Calculated properties

V4C2SnPb in P-6m2 by DFT-r2SCAN -> shear modulus (Hill average) 74.21 GPa, Young's modulus (Hill average) 189.9 GPa, elastic constant C11 254.7 GPa, elastic constant C12 113.8 GPa, elastic constant C13 79.71 GPa, elastic constant C33 241.6 GPa
Hg3GeS2Se2 in Cmmm by rSCAN -> reflectance at 589 nm 40.77 %, refractive index at 589 nm 3.425, extinction coefficient at 589 nm 1.884, refractive index at 193 nm 1.044, extinction coefficient at 193 nm 1.692
Zr3MnAl3Si2 in P-62m by DFT-r2SCAN -> density of states within about 0.2 eV of the Fermi level 0.416 states/eV per atom, shear modulus (Hill average) 91.46 GPa, Young's modulus (Hill average) 224.2 GPa, elastic constant C11 232.3 GPa, elastic constant C12 84.98 GPa, elastic constant C13 85.78 GPa
SnS (tin(II) sulfide) in P63/mmc, at p = 1.5 GPa by RPA@r2SCAN (remark: doubtful: it includes the strain energy of another functional's geometry) -> enthalpy relative to the rocksalt structure 86.91 meV/atom
α-lithium nitride, biaxially strained by +2% in the (0001) plane by DFT-r2SCAN -> lattice constant a 3.681 Å, lattice constant c 3.849 Å, density 1.280 g/cm³, mean distance to the nearest neighbour 2.025 Å, shortest distance from Li to its first shell of neighbours 1.925 Å, longest distance from Li to its first shell of neighbours 2.126 Å; vs observed: unstrained Li3N (hexagonal, P6/mmm): a = 3.658 Å, density = 1.27 g/cm³ (298 K)
TiFe2Ga in P4/mmm by rVV10 -> lowest optical phonon at the zone centre (negative if imaginary) 166.1 cm⁻¹
ordered GeSe0.25Te0.75 in Pm, at p = 6 GPa by DFT-HSE06 -> computed smallest direct gap 0.305 eV
C6H4N2O in P21/c, at 2 GPa by HSE06+D3 -> computed smallest direct gap 3.477 eV